Crystal & Symmetry & Functional & States at the Fermi level per eV per atom of its element (V 3d) & States at the Fermi level per eV per atom of its element (Ni 3d) \\
\hline
Ni6V7 & R-3m & r²SCAN & 1.08 & 0.48 \\